Calculated properties

vdW-DF run on ordered Na0.5Li0.5BiO3 [R3, no. 146] (remark: doubtful) finished: hole effective mass (harmonic mean over directions) = 5.411 m_0
r2SCAN meta-GGA run on O8Sc2TaV [I-4, no. 82], +1.5% (001) biaxial strain finished: mean atomic volume = 10.9 Å³/atom
DFT-LDA run on HP-LaPtSn finished: N(E) within ~0.2 eV of EF = 0.298 states/eV per atom
GGA-PBEsol run on W3Nb3PtAg [Pmmm] (remark: without LO-TO splitting) finished: highest-frequency Γ mode without LO–TO splitting = 237 cm⁻¹
r2SCAN meta-GGA run on ZrHfSi2 [Pmmm] finished: E_f = -0.50 eV/atom
r2SCAN meta-GGA run on CdH2Li [P4/mmm, no. 123] finished: E_f = 0.08 eV/atom
WC run on ordered Cd0.5Zn0.5GeO3 [R3, no. 146] finished: hole effective mass (harmonic mean over directions) = 2.263 m_0
GGA-PBE run on LaNi2P2 [I4/mmm, no. 139], [110] axis strained uniaxially by +2% finished: mean transverse normal strain = -0.647 %
GGA-PBE run on ordered Ba0.5Sr0.5HfO3 [P4/mmm, no. 123], under 7.5 GPa pressure finished: mean atomic volume = 14.0 Å³/atom
EAM (force field) run on AuPt [P4/mmm, no. 123], -0.5% (110) biaxial strain (remark: without LO-TO splitting) finished: highest-frequency Γ mode without LO–TO splitting = 144 cm⁻¹
HSEsol run on CdPbSeTe [P3m1, no. 156] finished: computed direct band gap = 1.604 eV
DFT-LDA run on HfO4W [P21/c, no. 14], [010] axis strained uniaxially by -1% finished: longest Hf–neighbour distance in the first coordination sphere = 2.123 Å, mean transverse normal strain = 0.409 %
GGA-PBE run on AlP [F-43m, no. 216], lattice parameters set to AlAs values finished: static k value = 11.5; vs observed: unstrained AlP (F-43m): static permittivity = 9.8 (300 K)
AM05 run on Al2NbNi4Ti [P4/mmm, no. 123], lattice parameters set to TiNbRu4Al2 values finished: N(E) within ~0.2 eV of EF = 0.885 states/eV per atom
GGA-PBEsol run on cubic perovskite GeO3Pb, uniaxial [001] strain of +2%, laterally clamped finished: strain energy per atom = 3.590 meV atom⁻¹
PBE+D3(BJ) run on AsLiO2 [R-3m, no. 166] finished: conduction-band effective mass = 0.39 m_0